DFT results

Calculations on BeP2O4F4 (I213) with r2SCAN+rVV10 yield a computed energy band gap of 7.0 eV.